Computed values

Task: estimate the harmonic transition-state theory on rev-vdW-DF2 result for the elementary step Si₃H₈* → SiH₃SiHSiH₃* + H* on NiSi(111) (Ni/Si termination, Cl precoverage 6.9 nm⁻²) (in-plane cell area 1.16 nm²) (remark: this method missed its lab check on clean surfaces' barriers; no saddle was found on the path).
Answer: log10 of the reaction probability per collision from the gas (300 °C, if the layer doesn't block it) -8.6

Q: What does harmonic transition-state theory on rev-vdW-DF2 give for Ru(acac)2(CO)₂* ⟶ Ru(acac)2(CO)* + CO* over Ru(101̄5) at a precoverage of 8.9 H nm⁻² (1.69 nm² cell, acac: acetylacetonate) (remark: this method missed its lab check on clean surfaces' barriers; any barrier to entering the layer is left out; may be too fast, as any rise to the separated fragments isn't counted)?
A: The log10 of the reaction probability per collision from the gas (300 °C, if the layer doesn't block it) is 0.0.

Q: What does harmonic transition-state theory on RPBE//rev-vdW-DF2 give for the reaction SiH3N(CH3)2* → SiH2N(CH3)2* + H* on Si-terminated Mo3Si(110) precovered with 16.3 O per nm² (1.35 nm² cell) (remark: the surface itself rearranges; counts from the reactant's rearranged layer; the top may be too high, as its layer is in a higher form than the reactant's; the search may have missed a lower arrangement of the layer; may include a further rebuilding of the surface; any barrier to entering the layer is left out; may be too fast, as any rise to the separated fragments isn't counted)?
A: The log10 of the reaction probability per collision from the gas (300 °C, if the layer doesn't block it) is -10.2.

Task: estimate the harmonic transition-state theory on rev-vdW-DF2 result for the splitting of surface-bound SiH₃Cl into adsorbed SiH₂Cl and one hydrogen adatom on the silicon-terminated (112) face of tetragonal MoSi₂ precovered with 19.4 molybdenum atoms per square nanometer (in-plane cell area 1.24 nm²) (remark: this method missed its lab check on clean surfaces' barriers; the path may rise further; only an estimate, as no saddle converged).
Answer: log10 of the reaction probability per collision from the gas (300 °C) 0.0

Q: What does harmonic transition-state theory on RPBE//rev-vdW-DF2 give for the reaction Cu(P(CH3)3)(acac)* → Cu(CH3C(O)CHC(CH2)O)(P(CH3)3)* + H* on Al-terminated θ-CuAl2(001) precovered with 2.7 CH3CH(CH2)CH3 per nm² (1.83 nm² cell, acac: acetylacetonate) (remark: the surface itself rearranges; the layer rearranges into a higher form than its reference, and a lower one may exist; the search may have missed a lower arrangement of the layer; may be too fast, as any rise to the separated fragments isn't counted)?
A: The log10 of the reaction probability per collision from the gas (300 °C, if the layer doesn't block it) is -22.0.

Task: estimate the harmonic transition-state theory on optB88-vdW//rev-vdW-DF2 result for the reaction H2O* → OH* + H* on Ir(211) precovered with 1.6 (Cp) per nm² (1.82 nm² cell) (remark: the same calculation in rev-vdW-DF2 missed its lab check on clean surfaces' barriers; any barrier to entering the layer is left out).
Answer: log10 of the reaction probability per collision from the gas (300 °C, if the layer doesn't block it) -1.3

Q: What does harmonic transition-state theory on r²SCAN+rVV10//rev-vdW-DF2 give for the dissociation of adsorbed SiH₂I₂ into adsorbed SiHI₂ and H on the Si-terminated C54-TiSi₂(111) surface precovered with 4.4 CH₃CH(CH₃)O/nm² (in-plane cell area 1.36 nm²) (remark: the same calculation in rev-vdW-DF2 missed its lab check on clean surfaces' barriers; the layer has a lower arrangement that the search missed; the surface itself rearranges; counts from the reactant's rearranged layer; the top may be too high, as its layer is in a higher form than the reactant's; the search may have missed a lower arrangement of the layer)?
A: The log10 of the reaction probability per collision from the gas (300 °C, if the layer doesn't block it) is -21.3.

Q: What does harmonic transition-state theory on r²SCAN+rVV10//rev-vdW-DF2 give for the reaction Al(CH3)2Cl* → Al(CH3)Cl* + CH3* on Al-terminated RuAl(100) precovered with 2.5 Me-amd per nm² (1.61 nm² cell, Me-amd: N,N'-dimethylacetamidinate) (remark: the same calculation in rev-vdW-DF2 missed its lab check on clean surfaces' barriers; the layer rearranges into a higher form than its reference, and a lower one may exist; any barrier to entering the layer is left out; may be too fast, as any rise to the separated fragments isn't counted)?
A: The log10 of the reaction probability per collision from the gas (300 °C, if the layer doesn't block it) is -1.6.

Q: What does harmonic transition-state theory on r²SCAN+rVV10//rev-vdW-DF2 give for HCHO(ad) → CH₂(ad) + O(ad) on EtCp/Mo(110) (EtCp precoverage 2.3 × 10¹⁴ cm⁻²) (in-plane cell area 1.75 nm²) (remark: the same calculation in rev-vdW-DF2 missed its lab check on clean surfaces' barriers; any barrier to entering the layer is left out)?
A: The log10 of the reaction probability per collision from the gas (300 °C, if the layer doesn't block it) is 0.0.

Task: estimate the harmonic transition-state theory on r²SCAN+rVV10//rev-vdW-DF2 result for the reaction RhCl(CO)2* → Rh(CO)2* + Cl* on Rh(211) precovered with 7.5 CO per nm² (1.07 nm² cell) (remark: the same calculation in rev-vdW-DF2 missed its lab check on clean surfaces' barriers; any barrier to entering the layer is left out; the slab's lower magnetic state isn't used; may be too fast, as any rise to the separated fragments isn't counted).
Answer: log10 of the reaction probability per collision from the gas (300 °C, if the layer doesn't block it) 0.0

Task: estimate the harmonic transition-state theory on r²SCAN+rVV10//rev-vdW-DF2 result for the reaction Si2Cl6* → 2 SiCl3* on Co/Si-terminated CoSi(100) precovered with 0.6 iPr-dad per nm² (1.56 nm² cell, iPr-dad: 1,4-diisopropyl-1,4-diazabutadiene) (remark: the same calculation in rev-vdW-DF2 missed its lab check on clean surfaces' barriers; the saddle is mainly another motion than the bond's breaking; the slab's lower magnetic state isn't used; may be too fast, as any rise to the separated fragments isn't counted; further bonds break past the saddle).
Answer: log10 of the reaction probability per collision from the gas (300 °C, if the layer doesn't block it) 0.0

Q: What does harmonic transition-state theory on r²SCAN+rVV10//rev-vdW-DF2 give for SiCl₄* → SiCl₃* + Cl* on CoSi₂(111), Si-terminated, 6.3 CH₂CHCH₂ nm⁻² precoverage (in-plane cell area 1.12 nm²) (remark: the same calculation in rev-vdW-DF2 missed its lab check on clean surfaces' barriers; the barrier may be too high, as the path starts above the reactants' lowest state; the surface itself rearranges; the layer rearranges into a higher form than its reference, and a lower one may exist; the search may have missed a lower arrangement of the layer; the barrier may be too low, as DFT didn't follow the whole path; may be too fast, as any rise to the separated fragments isn't counted)?
A: The log10 of the reaction probability per collision from the gas (300 °C, if the layer doesn't block it) is -22.2.